Calculated properties

NaSn2 [Fmmm] | GGA-PBEsol | D(E) averaged from about 0.2 eV below to about 0.2 eV above EF: 0.433 states/eV per atom | avg. Fermi velocity vF: 9.343 10⁵ m/s | total-energy difference E − E_I4/mmm: 2.07 meV/atom
Sc2YN3 [P-3m1], -1% biaxial strain in the (0001) plane | DFT-LDA | D(E) averaged from about 0.2 eV below to about 0.2 eV above EF: 0.034 states/eV per atom